Calculated properties

r²SCAN+D3(BJ) run on triclinic Hf2TiSe3S3 (P1), external pressure of 4.5 GPa (remark: doubtful: the gap is so narrow that the bands may be crossed or inverted) finished: theoretical direct band gap = 0.734 eV